Computed values

DFT-r2SCAN gives monoclinic HfH$_2$Se$_2$(010) (C2/m, no. 12) (11.4 Å thin film) a surface energy of 0.49 J/m².
DFT-PBEsol predicts that the (100) surface of Ti2RuCoSi2 (Pmn21) (7.6 Å film) has a surface energy of 2.72 J/m².
DFT-HSE06 predicts that cubic Rh$_2$ZnGe(110) (Fm$\bar{3}$m, no. 225) (4.2 Å thin film) (remark: doubtful: it includes the strain energy of another functional's geometry) has a surface energy of 1.48 J/m².
TM gives cubic Ta$_4$InSe$_4$S$_4$(001) (F$\bar{4}$3m, no. 216) (5.2 Å thin film) (remark: doubtful: it includes the strain energy of another functional's geometry) a surface energy of 0.53 J/m².
DFT-r2SCAN predicts that monoclinic Sc$_2$CoSi$_2$(010) (C2/m, no. 12) (3.9 Å thin film) has a surface energy of 2.03 J/m².
DFT-r2SCAN predicts that a (001)-oriented surface of plattnerite (PbO$_2$) (5.1 Å thin film) has a surface energy of 1.41 J/m².
WC gives tetragonal Ba$_2$Bi(100) (I4/mmm, no. 139) (10.4 Å thin film) (remark: doubtful: it includes the strain energy of another functional's geometry) a surface energy of 0.57 J/m².
DFT-HSE06 predicts that rhombohedral Zr$_2$S$_3$(11$\bar{2}$0) (R$\bar{3}$, no. 148) (12.3 Å thin film) (remark: doubtful: it includes the strain energy of another functional's geometry) has a surface energy of 0.75 J/m².
HSE12s+SOC predicts that tetragonal BaAu$_2$GaGe(100) (P4/nmm, no. 129) (9.2 Å thin film) (remark: doubtful: it includes the strain energy of another functional's geometry) has a surface energy of 0.77 J/m².
WC predicts that tetragonal AuCu$_2$(110) (I4/mmm, no. 139) (4.3 Å thin film) (remark: doubtful: it includes the strain energy of another functional's geometry) has a surface energy of 1.61 J/m².
SevenNet-l3i5+D3(BJ) (machine-learned potential) gives tetragonal ScCuOS(101) (P4/nmm, no. 129) (13.2 Å thin film) (remark: doubtful: the cells may differ in a second way, such as a distortion that only some of them made, so their differences needn't come from the stated change) a surface energy of 0.91 J/m².
r2SCAN+rVV10 predicts that orthorhombic MnCoO$_4$(110) (Imma, no. 74) (8.0 Å thin film) (remark: doubtful: it includes the strain energy of another functional's geometry) has a surface energy of 1.41 J/m².